With r2SCAN, we obtain for ZnBi2F8 [C2/m] a mean atomic volume of 14 Å3/atom.
With HSE06, we obtain for a nanosheet of VPO$_5$ an ionisation energy of 8.8 eV.
Calculations on NiSbAs(100) [Pmn2$_1$] (9.3 Å film) with HSE03+SOC yield a vacuum work function of 4.8 eV.
Calculations on neutral He$_{i}$ in InAg$_5$Ca [I$\bar{4}$m2] (28-atom cell, from the pure elements) with PET-OMat-S (machine-learned potential) yield an E$_f$ of 1.1 eV.